Computed values

cerium-doped Hf₀.₅Zr₀.₅O₂ in the polar Pca2_1 phase, Ce on 3.12% of cation sites, zero pressure, one Zr₁₆Hf₁₅CeO₆₄ SQS by r2SCAN (remark: not checked against measurements) => Hill average of the bulk modulus, K_H 212 GPa, isotropic aggregate shear modulus, (G_V + G_R)/2 109 GPa
P42/nmc ZrO₂ containing 6.25 cation% Sc, compensating O vacancies on 1.56% and further uncompensated O vacancies on 1.56% of the O sites, zero pressure, one Zr₃₀Sc₂O₆₂ SQS by r2SCAN+rVV10 (remark: not checked against measurements) => Hill average of the bulk modulus, K_H 190 GPa, isotropic aggregate shear modulus, (G_V + G_R)/2 72 GPa
monoclinic (P21/c) Hf0.5Zr0.5O2 with Mn on 6.25% of the cation sites and compensating vacancies on 3.12% of the O sites, stress-free, one quasi-random Hf15Zr15Mn2O62 cell by r2SCAN+rVV10 (remark: not checked against measurements) => Hill average of the bulk modulus, K_H 186 GPa, isotropic aggregate shear modulus, (G_V + G_R)/2 91 GPa
polar orthorhombic (Pca21) ZrO₂ with Sc on 12.5% of the cation sites and Nb on 12.5% of the cation sites, zero pressure, one Zr₂₄Sc₄Nb₄O₆₄ SQS by PBEsol (remark: not checked against measurements) => Hill average of the bulk modulus, K_H 192 GPa, isotropic aggregate shear modulus, (G_V + G_R)/2 99 GPa
P42/nmc HfO₂ containing 6.25 cation% Al, compensating O vacancies on 1.56% and further uncompensated O vacancies on 3.12% of the O sites, zero pressure, one Hf₃₀Al₂O₆₁ SQS by r2SCAN+rVV10 (remark: not checked against measurements; the tetragonal cell is distorted, and is tetragonal only on average) => Hill average of the bulk modulus, K_H 215 GPa, isotropic aggregate shear modulus, (G_V + G_R)/2 87 GPa
barium-doped Hf₀.₅Zr₀.₅O₂ in the polar Pca2_1 phase, Ba on 3.12% of cation sites with compensating V_O on 1.56% of O sites, zero pressure, one Zr₁₆Hf₁₅BaO₆₃ SQS by r2SCAN (remark: not checked against measurements) => Hill average of the bulk modulus, K_H 197 GPa, isotropic aggregate shear modulus, (G_V + G_R)/2 104 GPa
polar orthorhombic (Pca21) HfO₂ with Gd on 3.12% of the cation sites and Nb on 3.12% of the cation sites, zero pressure, one Hf₃₀GdNbO₆₄ SQS by r2SCAN+rVV10 (remark: not checked against measurements) => Hill average of the bulk modulus, K_H 223 GPa, isotropic aggregate shear modulus, (G_V + G_R)/2 118 GPa
P21/c monoclinic phase of ZrO₂ with Ge dopants occupying 12.5% of cation sites, zero pressure, one Zr₂₈Ge₄O₆₄ SQS by r2SCAN+rVV10 (remark: not checked against measurements; the monoclinic phase is strongly distorted) => Hill average of the bulk modulus, K_H 178 GPa, isotropic aggregate shear modulus, (G_V + G_R)/2 76 GPa
P21/c monoclinic phase of Hf₀.₅Zr₀.₅O₂ with Ca dopants on 6.25% of cation sites and Nb co-dopants on 12.5%, zero pressure, one Hf₁₃Zr₁₃Nb₄Ca₂O₆₄ SQS by r2SCAN+rVV10 (remark: not checked against measurements) => Hill average of the bulk modulus, K_H 173 GPa, isotropic aggregate shear modulus, (G_V + G_R)/2 95 GPa
cerium-doped Hf₀.₅Zr₀.₅O₂ in the polar Pca2_1 phase, Ce on 6.25% of cation sites, zero pressure, one Hf₁₅Zr₁₅Ce₂O₆₄ SQS by LDA (remark: not checked against measurements) => Hill average of the bulk modulus, K_H 229 GPa, isotropic aggregate shear modulus, (G_V + G_R)/2 110 GPa
cerium-doped ZrO₂ in the polar Pca2_1 phase, Ce on 9.38% of cation sites, zero pressure, one Zr₂₉Ce₃O₆₄ SQS by HSE06 (remark: not checked against measurements) => Hill average of the bulk modulus, K_H 205 GPa, isotropic aggregate shear modulus, (G_V + G_R)/2 101 GPa
HfO₂ with tungsten on 6.25% of its cation sites and charge-compensating vacancies on 3.12% of its cation sites, in the polar orthorhombic Pca2_1 phase, zero pressure, one Hf₂₉W₂O₆₄ SQS by r2SCAN (remark: not checked against measurements) => Hill average of the bulk modulus, K_H 168 GPa, isotropic aggregate shear modulus, (G_V + G_R)/2 101 GPa
Gd,Ge-codoped polar orthorhombic (Pca2_1) ZrO₂ with Gd on 12.5% and Ge on 6.25% of the cation sites and compensating vacancies on 3.12% of the O sites, zero pressure, one Zr₂₆Gd₄Ge₂O₆₂ SQS by r2SCAN (remark: not checked against measurements; the polar phase is strongly distorted) => Hill average of the bulk modulus, K_H 177 GPa, isotropic aggregate shear modulus, (G_V + G_R)/2 79 GPa
polar orthorhombic (Pca21) ZrO₂ with 6.25% Ge on the cation sites, the dopants filling adjacent cation planes in turn, normal to the b axis, Zr₃₀Ge₂O₆₄ periodic cell, no epitaxial constraint, relaxed lattice by LDA (remark: not checked against measurements) => Hill average of the bulk modulus, K_H 216 GPa, isotropic aggregate shear modulus, (G_V + G_R)/2 95 GPa
HfO₂ with molybdenum on 12.5% of its cation sites and charge-compensating vacancies on 6.25% of its cation sites, in the polar orthorhombic Pca2_1 phase, zero pressure, one Hf₂₆Mo₄O₆₄ SQS by r2SCAN+rVV10 (remark: not checked against measurements; uncertain, as one strain is very soft) => Hill average of the bulk modulus, K_H 145 GPa, isotropic aggregate shear modulus, (G_V + G_R)/2 82 GPa
polar orthorhombic (Pca21) ZrO2 with In on 6.25% of the cation sites and Nb on 6.25% of the cation sites, stress-free, one quasi-random Zr28In2Nb2O64 cell by HSE06 (remark: not checked against measurements) => Hill average of the bulk modulus, K_H 192 GPa, isotropic aggregate shear modulus, (G_V + G_R)/2 103 GPa
Y/F co-substituted polar orthorhombic HfO₂, Y at 12.5% of the cation sublattice and F at 6.25% of the anion sublattice, zero pressure, one Hf₂₈Y₄O₆₀F₄ SQS by LDA (remark: not checked against measurements) => Hill average of the bulk modulus, K_H 229 GPa, isotropic aggregate shear modulus, (G_V + G_R)/2 109 GPa
lanthanum–cerium co-doped tetragonal ZrO₂ (P42/nmc), on 12.5% and 6.25% of cation sites respectively, with 3.12% of O sites vacant as compensation, zero pressure, one Zr₂₆La₄Ce₂O₆₂ SQS by r2SCAN+rVV10 (remark: not checked against measurements; the tetragonal cell is distorted, and is tetragonal only on average) => Hill average of the bulk modulus, K_H 181 GPa, isotropic aggregate shear modulus, (G_V + G_R)/2 70 GPa
boron-doped ZrO₂ in the polar Pca2_1 phase, B on 6.25% of cation sites with compensating V_O on 1.56% of O sites, zero pressure, one Zr₃₀B₂O₆₃ SQS by PBEsol (remark: not checked against measurements) => Hill average of the bulk modulus, K_H 193 GPa, isotropic aggregate shear modulus, (G_V + G_R)/2 88 GPa
antimony-doped ZrO₂ in the polar Pca2_1 phase, Sb on 12.5% of cation sites with compensating V_O on 3.12% of O sites, zero pressure, one Zr₂₈Sb₄O₆₂ SQS by HSE06 (remark: not checked against measurements; uncertain, as one strain is very soft) => Hill average of the bulk modulus, K_H 146 GPa, isotropic aggregate shear modulus, (G_V + G_R)/2 70 GPa
P21/c monoclinic phase of ZrO₂ with La dopants on 3.12% of cation sites and Nb co-dopants on 3.12%, zero pressure, one Zr₃₀LaNbO₆₄ SQS by r2SCAN+rVV10 (remark: not checked against measurements) => Hill average of the bulk modulus, K_H 158 GPa, isotropic aggregate shear modulus, (G_V + G_R)/2 91 GPa
P21/c monoclinic phase of Hf₀.₅Zr₀.₅O₂ with Ti dopants occupying 37.5% of cation sites, zero pressure, one Ti₁₂Hf₁₀Zr₁₀O₆₄ SQS by r2SCAN+rVV10 (remark: not checked against measurements) => Hill average of the bulk modulus, K_H 163 GPa, isotropic aggregate shear modulus, (G_V + G_R)/2 83 GPa
polar orthorhombic (Pca21) ZrO₂ with Ge on 3.12% of the cation sites and Ti on 3.12% of the cation sites, zero pressure, one Zr₃₀GeTiO₆₄ SQS by HSE06 (remark: not checked against measurements) => Hill average of the bulk modulus, K_H 180 GPa, isotropic aggregate shear modulus, (G_V + G_R)/2 93 GPa
Ca-doped polar orthorhombic (Pca2_1) Hf₀.₅Zr₀.₅O₂ with Ca on 3.12% of cation sites, compensating vacancies on 1.56% and uncompensated vacancies on 3.12% of the O sites, zero pressure, one Zr₁₆Hf₁₅CaO₆₁ SQS by r2SCAN (remark: not checked against measurements) => Hill average of the bulk modulus, K_H 209 GPa, isotropic aggregate shear modulus, (G_V + G_R)/2 102 GPa
cerium-doped ZrO₂ in the polar Pca2_1 phase, Ce on 6.25% of cation sites, zero pressure, one Zr₃₀Ce₂O₆₄ SQS by HSE06 (remark: not checked against measurements) => Hill average of the bulk modulus, K_H 206 GPa, isotropic aggregate shear modulus, (G_V + G_R)/2 104 GPa
P21/c monoclinic phase of ZrO₂ with Ga dopants on 6.25% of cation sites and V co-dopants on 6.25%, zero pressure, one Zr₂₈Ga₂V₂O₆₄ SQS by r2SCAN+rVV10 (remark: not checked against measurements) => Hill average of the bulk modulus, K_H 193 GPa, isotropic aggregate shear modulus, (G_V + G_R)/2 78 GPa
Hf₀.₅Zr₀.₅O₂ with tungsten on 6.25% of its cation sites and charge-compensating vacancies on 3.12% of its cation sites, in the polar orthorhombic Pca2_1 phase, zero pressure, one Zr₁₅Hf₁₄W₂O₆₄ SQS by r2SCAN+rVV10 (remark: not checked against measurements) => Hill average of the bulk modulus, K_H 186 GPa, isotropic aggregate shear modulus, (G_V + G_R)/2 102 GPa
polar orthorhombic (Pca21) HfO₂ with Ca on 3.12% of the cation sites and Nb on 6.25% of the cation sites, zero pressure, one Hf₂₉Nb₂CaO₆₄ SQS by r2SCAN+rVV10 (remark: not checked against measurements) => Hill average of the bulk modulus, K_H 221 GPa, isotropic aggregate shear modulus, (G_V + G_R)/2 117 GPa
yttrium-doped Hf₀.₂₅Zr₀.₇₅O₂ in the polar Pca2_1 phase, Y on 12.5% of cation sites with compensating V_O on 3.12% of O sites, zero pressure, one Zr₂₁Hf₇Y₄O₆₂ SQS by LDA (remark: not checked against measurements; a more distorted form of the stress-free polar phase is lower) => Hill average of the bulk modulus, K_H 216 GPa, isotropic aggregate shear modulus, (G_V + G_R)/2 85 GPa
polar orthorhombic (Pca21) Hf0.5Zr0.5O2 with La on 6.25% of the cation sites and compensating vacancies on 1.56% of the O sites, stress-free, one quasi-random Hf15Zr15La2O63 cell by LDA (remark: not checked against measurements) => Hill average of the bulk modulus, K_H 215 GPa, isotropic aggregate shear modulus, (G_V + G_R)/2 103 GPa
Al-doped polar orthorhombic (Pca2_1) HfO₂ with Al on 6.25% of cation sites, compensating vacancies on 1.56% and uncompensated vacancies on 1.56% of the O sites, zero pressure, one Hf₃₀Al₂O₆₂ SQS by r2SCAN+rVV10 (remark: not checked against measurements) => Hill average of the bulk modulus, K_H 206 GPa, isotropic aggregate shear modulus, (G_V + G_R)/2 99 GPa
tetragonal (P42/nmc) phase of Hf₀.₅Zr₀.₅O₂ doped with Mg on 6.25% of cation sites, with 3.12% of the O sites vacant for charge compensation, zero pressure, one Hf₁₅Zr₁₅Mg₂O₆₂ SQS by r2SCAN+rVV10 (remark: not checked against measurements; the tetragonal cell is distorted, and is tetragonal only on average) => Hill average of the bulk modulus, K_H 186 GPa, isotropic aggregate shear modulus, (G_V + G_R)/2 71 GPa